Computed values

With rev-vdW-DF2, we obtain for Ru(CO) on the (0001) surface of ruthenium precovered with 11.8 oxygen atoms per nm² (1.02 nm² cell) a q_ads (Bader) of 0.74 e, a Δφ on adsorption of -0.28 eV and a top harmonic vibrational frequency of the adsorbed species of 1979 cm⁻¹.

With DFT-r2SCAN, we obtain for SnS-structured monolayer GeS (at -1% biaxial strain, in a form with the polar displacement turned along the zigzag axis, on the polar form's lattice) (remark: not checked against measurements) an E − E_polar of 938.36 meV per 4-atom cell.

With scalar-relativistic LDA, we obtain for a neutral B atom interacting with a neutral In atom in vacuum (lowest electronic state found, relative to the separate atoms) (remark: not checked against measurements) an E_int at R = 0.9 Å of 67.01 eV, an E_int at R = 1 Å of 42.77 eV, an E_int at R = 1.1 Å of 27.65 eV, an E_int at R = 1.2 Å of 17.76 eV, an E_int at R = 1.3 Å of 11.05 eV and an E_int at R = 1.4 Å of 6.420 eV.

With DFT-PBEsol, we obtain for antipolar orthorhombic (Pbca) ZrO2 with Ge on 6.25% of the cation sites (clamped to the polar phase's (001) plane at 0% biaxial strain, in its own lowest orientation, one quasi-random Zr30Ge2O64 cell) (remark: not checked against measurements) a short lattice constant of the pseudocubic cell of 4.999 Å, a length of the middle pseudocubic axis of 5.033 Å and a maximum pseudocubic lattice parameter of 5.279 Å.

With r2SCAN+rVV10, we obtain for zinc blende Zn0.67Mg0.33O with Ga on 12.5% of the cation sites and compensating vacancies on 6.25% of the cation sites (stress-free, one quasi-random Zn23Mg16Ga6O48 cell) a mean Bader net atomic charge on zinc of 1.27 e, a mean Bader net atomic charge on magnesium of 1.73 e, a mean Bader net atomic charge on gallium of 1.90 e and a mean Bader net atomic charge on oxygen of -1.42 e.

With transition-state theory on optB88-vdW//r2SCAN+rVV10, we obtain for the reaction O-[C6H11]* + Hf(NMe2)4 → O-Hf(NMe2)3* + [C6H11]NMe2 (Hf(NMe2)4 = tetrakis(dimethylamido)hafnium) at a full inhibitor layer of 3-hexyne (bound by hexyne + H* → C6H11*; 2.8 per nm²) on Cu₂O(100) with a bridging OH density of 5.6 nm⁻², as a model of the native oxide on Cu (1.43 nm² cell, gas at 10 Pa) (remark: not checked against measurements; a higher saddle may lie on the way; from a constrained structure, not a true saddle; with estimated vibrations) a log10 of the net turnover frequency in s⁻¹ at 150 °C, neglecting competing reactions of -38.7, a log10 of the net turnover frequency in s⁻¹ at 250 °C, neglecting competing reactions of -32.3 and a log10 of the net turnover frequency in s⁻¹ at 350 °C, neglecting competing reactions of -28.0.

With r2SCAN+rVV10, we obtain for wurtzite-type Ga₀.₇₅Sc₀.₂₅N with yttrium substituted on 4.17% of the cation sites (stress-free, one quasi-random Ga34Sc12Y2N48 cell, single domain) (remark: this method missed its lab check) a d33 piezoelectric coefficient of 11.4 pm/V, a d31 piezoelectric coefficient of -4.5 pm/V, a d15 piezoelectric coefficient of -3.8 pm/V and a d33,f (clamped film, along c) of 6.97 pm/V.

With ωB97X-V, we obtain for the transition state of the gas-phase reaction MoOCl4 + cyclo[CH2SiH2CH2SiH2] → MoO(CH2SiH2CH2SiH2Cl)Cl3 (singlet path; second reactant: a molecular model of a carbosilane ring of two Si; surface modeled: a low-k organosilicate) a bond-breaking Mo···Cl distance of 2.59 Å, a Mayer bond order of the breaking Mo–Cl bond of 0.63, a bond-breaking Si···C distance of 2.12 Å, a Mayer bond order of the breaking Si–C bond of 0.60, a d(Mo–C) of the forming bond of 2.30 Å and a Mayer bond order between the bond-forming Mo and C atoms of 0.66.

Calculations on one B-for-Si substitution 1.4 Å deep in NiSi₂(111) with Si termination with BEEF-vdW on rescaled rev-vdW-DF2 geometries (remark: the same calculation in rev-vdW-DF2 missed its lab check on pure metals) yield an energy change on replacing one silicon atom with boron drawn from gaseous BH₃ less 3/2 H₂, the removed atom going to solid silicon of 0.65 eV and an E_segr from a like site at 4.6 Å depth to this site (negative if exothermic) of 0.00 eV.

With ωB97M-V//ωB97X-D3(BJ), we obtain for the gas-phase silylation Ru(MeCp)2 + SiH4 → Ru(MeCp)(SiH3) + MeCpH (MeCpH: 1-methylcyclopentadiene) (remark: not checked against measurements) an enthalpy of the singlet transition state for step 2 of 2 relative to the separated reactants at 298 K of 153.4 kJ mol⁻¹.

Calculations on the gas-phase dissociative ionization e⁻ + AlH(NHtBu) → Al(NHtBu) + H⁺ + 2 e⁻ with CCSD(T)//ωB97X-D3(BJ) (remark: not checked against measurements) yield a thermodynamic threshold energy at 0 K of 15.36 eV.

Calculations on an S atom (in C4H9S; bonded to C, and to 3 Mo of the surface) of reacted BuSH (split into C4H9S (on Mo) and H (on Mo)) on Mo(110)-(2×1) with 0.5 ML of O in threefold hollow sites (coverage 0.89 per nm²) with r2SCAN on r2SCAN+rVV10 geometries (remark: other products may be lower) yield a ground-state partial charge on S from Bader analysis of -0.51 e, a Bader charge of S with the core hole (hole charge included) of -0.43 e and a screening electrons gained by the adsorbate with the core hole (Bader count, which overstates charge transfer) of 0.78.

With optB86b-vdW on r2SCAN geometries, we obtain for Sn on Al's site in TiAl3 [I4/mmm] (the lowest of the inequivalent sites) (remark: not checked against measurements) a defect formation energy of dissolved Sn, chemical potentials fixed by bulk Sn and bulk Al of 0.36 eV.

Calculations on monoclinic (P21/c) HfO2 with La on 6.25% of the cation sites and compensating vacancies on 1.56% of the O sites, with the dopants filling adjacent cation planes in turn, normal to the polar phase's c axis (stress-free, Hf30La2O63 cell) with HSE06 on r2SCAN+rVV10 geometries (remark: not checked against measurements) yield a calculated band gap (counting any defect levels) of 5.0 eV.

Calculations on gaseous HfHF⁻ (doublet, anion of: fluorohydridohafnium) with ωB97X-D3(BJ) yield a Hf–H interatomic distance of 1.955 Å, a Hf–F interatomic distance of 1.951 Å and a F–Hf–H valence angle of 132 °.

Calculations on aluminum (Al) [Fm-3m] (under a constant hydrostatic tension of 2 GPa, in tension along [111], other stresses relaxed, stress and strain counted from the hydrostatic state) with RPBE (remark: past the first instability in r2SCAN) yield a σ_true (tension, ε = 32.5%) of 8.15 GPa and a σ_true (tension, ε = 35%) of 7.99 GPa.

With r2SCAN+rVV10 with HSE06 band edges, we obtain for tin at the tungsten position (SnW) in 2H-tungsten diselenide (remark: such peaks were too low in GaN) a vertical emission energy for radiative electron capture by the 0 state of 0.87 eV.

Calculations on a Si dangling bond (backed by three Si, a model of the Pb1 centre) near the interface of interface model 2 of SiO₂ on Si(001) (1.1 Å into the Si from interface 2, total charge -1, reaction: Si-H + H in a bond of the channel → bare Si + H2) with HISS (remark: one path at one site in one model; the bonds that change differ from those named; the same calculation in HSE06 missed its lab check) yield an ETS − EIS of 0.83 eV, a barrier height for the reverse reaction of 0.82 eV and a reaction energy of 0.00 eV.

Calculations on the surface reaction SiHF₂_ads → SiHF_ads + F_ads on single-crystal Ir(211) with harmonic transition-state theory on r2SCAN+rVV10//rev-vdW-DF2 (remark: the same calculation in rev-vdW-DF2 missed its lab check on barriers) yield a log10 of the forward rate coefficient in s⁻¹ at 200 °C of 2.6, a log10 of the forward rate coefficient in s⁻¹ at 300 °C of 4.3, a log10 of the forward rate coefficient in s⁻¹ at 400 °C of 5.6 and a 300 °C reverse rate constant per site at unit coverages, log10(k/s⁻¹) of 6.8.

Calculations on Y–Ge co-doped polar o-phase Hf₀.₅Zr₀.₅O₂ (Pca2_1) with Y on 6.25% and Ge on 3.12% of cation sites, compensated by vacancies on 1.56% of O sites (stress-free, one quasi-random Zr15Hf14Y2GeO63 cell) with DFT-r2SCAN (remark: not checked against measurements) yield a bulk modulus K (VRH) of 198 GPa and a shear modulus G (VRH) of 94 GPa.

With scalar-relativistic r2SCAN, we obtain for a neutral He atom interacting with a neutral Cs atom in vacuum (lowest electronic state found, head-on collision, by centre-of-mass energy) (remark: not checked against measurements) a minimum interatomic separation R_min in a collision at 1 eV of 2.108 Å, a minimum interatomic separation R_min in a collision at 3 eV of 1.769 Å, a minimum interatomic separation R_min in a collision at 10 eV of 1.384 Å, a minimum interatomic separation R_min in a collision at 30 eV of 1.030 Å, a minimum interatomic separation R_min in a collision at 100 eV of 0.720 Å and a minimum interatomic separation R_min in a collision at 300 eV of 0.4878 Å.

With r2SCAN+rVV10, we obtain for SiH3(NMe2) adsorbed on Si(100)-(2×1), with one OH and one H on each dimer, and every OH on the same side of the row (coverage 0.85 per nm², intact) an adsorbate net charge from Bader analysis of 0.07 e and an E_vac(after adsorption) − E_vac(before adsorption) of -0.37 eV.

Calculations on the surface reaction CH₃NC_ads → CH₂NC_ads + H_ads on single-crystal Ni(111) with rev-vdW-DF2 (remark: not checked against measurements) yield a reaction energy relative to isolated adsorbed species, without coadsorbate interactions of 0.39 eV.

Calculations on the etch step (*N)2(*NH)SiF + HF(g) + HF(g) → (*N)2SiF2···*NH2 + HF(g) (HF adding across the Si-N back bond (to *NH), with a second HF as the proton's relay) on β-Si3N4(0001) with 6.0 F and 6.0 NH per nm² (1.50 nm² cell) with r2SCAN+rVV10 (remark: one edge is a state of the slab's back) yield a calculated band gap of the thin slab before the reaction step, including surface states of 4.59 eV, a calculated E_gap (thin slab, incl. surface states, TS) of 4.60 eV and a calculated HOMO–LUMO gap of the thin slab after the step (including surface states, any gaseous product removed) of 4.61 eV.